Q: What does r²SCAN give for an In atom (neighbours O at 2.00, 2.04, 2.06 and 2.32 Å; nearest metal Zn at 2.96 Å; 2.68 Å from the defect) at an O vacancy (charge +2; the missing O was bonded to 2 In and 1 Zn; nearest metals In at 2.5 Å, Zn at 2.6 Å, In at 2.7 Å, Ga at 3.3 Å and Ga at 3.6 Å) in amorphous InGaZnO4 of low density (4.75 g/cm³) (remark: not checked against measurements; a learned potential made the glass; the structure isn't a minimum in HSE06; includes a lasting rearrangement of the glass; without the cell's charged background, about 0.2 eV higher per unit of positive charge; with the core hole its sign may differ)?
A: The initial-state In 1s core-level binding energy shift relative to the In average in the defect-free film is 0.91 eV and the initial-state chemical shift of the In 1s XPS binding energy from the same atom's defect-free value is 0.55 eV.

Task: estimate the r2SCAN on r2SCAN+rVV10 geometries result for one He atom in Si₃N₄ (amorphous) (at the minimum-energy site of one simulation cell, centre 2.45 Å from the closest atom of the guest-free glass, closest contact He···N = 2.49 Å) (remark: not checked against measurements; a learned potential made the glass).
Answer: solution energy (relative to the free gas, negative if bound) 0.25 eV

Q: What does ωB97M-V/SMD//B3LYP-D4 give for the aqueous cleavage of the Si-N bond of Si(OSiH3)3-NHSiH3 (a cluster model of silicon oxynitride) by F⁻ (3 further explicit waters, etchant at 1 mol/L, associative path) (remark: this method missed its lab check)?
A: The electronic energy ΔE of the third reaction intermediate (adduct) measured from the separated reactants is -74.5 kJ mol⁻¹, the electronic energy of TS4 (Si–N bond cleavage) relative to the separated reactants is -56.1 kJ mol⁻¹ and the electronic energy of the post-reaction complex with respect to the separated reactants is -88.8 kJ mol⁻¹.

Task: estimate the r²SCAN result for ZnO (space group P6_3mc) doped with 8.8×10²⁰ cm⁻³ of Ti replacing 2.08% of the Zn atoms (neutral dopants on a regular lattice, r2SCAN cell of the dopant-free crystal, SOC off) (remark: the same calculation in HSE06 missed its lab check).
Answer: optical m* for n-type carriers 0.539 m_e and unscreened plasma frequency 2.12 eV

Task: estimate the rev-vdW-DF2 result for the reaction SiHN(CH3)2* → N(CH3)2* + SiH* on Ni/Si-terminated NiSi(111) (remark: this method missed its lab check).
Answer: reaction barrier measured from the adsorbed reactant 0.20 eV

Task: estimate the r2SCAN with HSE06 band edges result for Co replacing Y (CoY) in YAl₃N₄ in #8 (ordered alloy) (remark: less sure for a partly filled d or f shell; the host's gap may be too narrow; this method missed its lab check).
Answer: (+2/+1) level relative to the valence band maximum 0.56 eV, (+2/+1) level's depth below the conduction band minimum 3.15 eV, (+1/0) level relative to the valence band maximum 1.05 eV, (+1/0) level's depth below the conduction band minimum 2.66 eV, (0/-1) level relative to the valence band maximum 2.33 eV and (0/-1) level's depth below the conduction band minimum 1.38 eV

Task: estimate the LDA on r2SCAN+rVV10 geometries result for a vacuum-separated HfO₂ (001) slab containing 6 cation planes and constructed from the tetragonal structure (space group P42/nmc) (indexed using lattice parameters 3.6, 3.6 and 5.2 Å, applied biaxial strain of +1.5%, nothing adsorbed) (remark: not checked against measurements).
Answer: total energy of the uncleaved crystal at matching strain relative to that of undeformed monoclinic bulk (space group P21/c) 170.0 meV per cation

Q: What does r2SCAN on r2SCAN+rVV10 geometries give for a surface O atom (bonded to H and Si, and to Mo of the adsorbate; donating an H bond to O; 0.2 Å below the adsorbate-free surface's top heavy atom) beside the adsorbed product of the step O-MoCl4* + iPrOH → O-MoCl3(OiPr)* + HCl (earlier: MoCl5 binds at O-H and loses Cl as HCl) on hydroxylated α-cristobalite SiO₂(101) (single silanols, 4.9 OH/nm²) (areal coverage of 0.61 per square nanometer) (remark: the product may have lower forms)?
A: The Bader charge on O in the ground state is -1.48 e and the net Bader charge of the core-ionized oxygen atom, core-hole charge included is -0.93 e.

Task: estimate the DD-RSH-CAM result for Pd at an interstitial site (Pdᵢ) in B-Ta₂O₅ in #15 (remark: a lower state may be missing; a charge may not be stable; this method missed its lab check on levels).
Answer: PL band width W(300 K) for electron capture by the +3 state 0.84 eV

Q: What does harmonic transition-state theory on rev-vdW-DF2 give for the reaction Rh(EtCp)* → Rh* + (EtCp)* on Rh(111) (remark: this method missed its lab check on barriers; DFT didn't follow the whole path)?
A: The log10(k_f/s⁻¹) at 200 °C is 2.8, the log10(k_f/s⁻¹) at 300 °C is 4.5, the log10(k_f/s⁻¹) at 400 °C is 5.6 and the 300 °C reverse rate constant per site at unit coverages, log10(k/s⁻¹) is 6.3.

Task: estimate the r2SCAN-D4//ωB97X-D3(BJ) result for gaseous Ti(NH2)(NMe2) (name: amido(dimethylamido)titanium) (remark: not checked against measurements).
Answer: anion vertical detachment energy 0.26 eV

Task: estimate the r2SCAN+rVV10 result for the reaction [C4H9S]* + Ru(tmm)(CO)3 → [C4H9S]Ru(tmm)(CO)2* + CO (Ru(tmm)(CO)3 = tricarbonyl(trimethylenemethane)ruthenium) at a full inhibitor layer of butanethiol (bound by BuSH → C4H9S* + ½ H2; 5.7 per nm²) on bare Ru(0001) (1.57 nm² cell) (remark: not checked against measurements; from a constrained structure, not a true saddle).
Answer: saddle-point energy relative to the isolated reactants 6.05 eV and E_TS − E_IS, with the adsorbed state as initial state (IS) 6.45 eV

Q: What does HSE give for the vacancy-vacancy pair (VN–VSi) in Si₂N₂O in #36 (charge 0, spin 1/2, about C1 symmetry, nucleus: O with 2 Si at 1.63 Å, 2.62 Å from the atom with the most spin)?
A: The principal component of A(¹⁷O) with the smallest absolute value is 0.47 MHz, the oxygen-17 hyperfine interaction tensor eigenvalue with the middle absolute value is 0.50 MHz, the ¹⁷O principal hyperfine coupling constant (largest in magnitude) is -22.5 MHz and the core correction A_1c to the ¹⁷O Fermi-contact hyperfine coupling is 6.09 MHz.

Q: What does r2SCAN+rVV10 give for the reaction [C6H6N]* + HfCpCl3 → Cl* + [C6H6N]Hf(C5H5)Cl2 (HfCpCl3 = trichloro(cyclopentadienyl)hafnium) at a full inhibitor layer of aniline (bound by aniline → C6H6N* + ½ H2; 5.4 per nm²), less one molecule per cell, on clean (111) surface of copper (1.48 nm² of surface per supercell) (remark: not checked against measurements)?
A: The reaction energy to the fully separated products, referenced to the separated reactants is 0.10 eV.

Q: What does ωB97M-V/SMD//B3LYP-D4 give for the first intermediate in the aqueous cleavage of the Si-O bond of Si(CH3)(OH)2-OSiH3 (a cluster model of a low-k organosilicate) by HF with acetic acid (3 further explicit waters, etchant at 1 mol/L, its parts already together, associative path; at this point: adduct)?
A: The Wiberg bond order between the central Si and the leaving O is 0.54, the intrinsic atomic orbital (IAO) charge on the Si center is 1.81 e, the leaving-oxygen IAO charge is -1.02 e and the Wiberg bond index (WBI) for the new Si-F bond is 0.36.

Task: estimate the r²SCAN result for a Zn atom (neighbours O at 1.93, 1.95 and 1.97 Å; H at 1.71 Å; nearest metal Zn at 2.77 Å; 1.71 Å from the defect) at interstitial H (charge -1; as H on metal; nearest metals Zn at 1.7 Å, Zn at 1.7 Å, In at 2.7 Å, In at 3.2 Å and Zn at 3.4 Å) in a-InGaZnO (In:Ga:Zn = 2:1:2) (remark: such values missed their lab check; a learned potential made the glass; usually not the lowest form at this charge).
Answer: ⁶⁷Zn C_Q 9.9 MHz and electric field gradient asymmetry parameter 0.27